Computed values

Task: estimate the r2SCAN+rVV10 result for AgAlGeSe4 (space group I-4).
Answer: magnetic moment per atom 0.00 Bohr magnetons per atom

Q: What does Meep, on r2SCAN give for Sc5Zr5Ga6 (space group Amm2)?
A: The WGP ER (λ = 248 nm) is 31.9 dB and the TM transmittance of the wire-grid polarizer at 248 nm is 44 %.

Q: What does r2SCAN, Reuss's bound at 300 K give for Cs2Li2TiO4 (space group P-1)?
A: The BR (300 K, r2SCAN) is 30.3 GPa.

Q: What does AMSET without the carriers' screening of phonons (r2SCAN's bands fitted to HSE06's, with spin-orbit coupling) give for BaY2Te4 (space group Pnma)?
A: The POP share of the total electron scattering rate at 900 K (pure crystal) is 97 %, the n-type power factor anisotropy at 900 K (AMSET, best-axis peak over worst-axis value at the same doping) is 7.5, the (S²σ)_max along the best-performing axis (n-type, T = 900 K, AMSET) is 9.9 μW/(cm K²), the AMSET n-type conductivity at 900 K for n = 10¹⁹ cm⁻³ is 16 S/cm and the electron mobility at n = 10¹⁹ cm⁻³ and 900 K (AMSET) is 10 cm² V⁻¹ s⁻¹.

Q: What does r2SCAN+rVV10 give for a SrGeOSe2(102) slab (space group P2_12_12_1)?
A: The ionization energy is 5.87 eV.

Task: estimate the DD-r2SCANH with spin-orbit coupling result for Ba3Lu2O6 (space group Cmce).
Answer: calculated band-gap energy 4.84 eV

Q: What does Meep, on r2SCAN give for Zr2Se (space group Pnnm)?
A: The WGP ER (λ = 365 nm) is 28.3 dB and the TM transmittance of the wire-grid polarizer at 365 nm is 66 %.

Q: What does r2SCAN, of the electrons alone, at long wavelengths give for Ag2SiTe2Se (space group Cmc2_1)?
A: The birefringence δ is 0.251 and the RI is 3.116.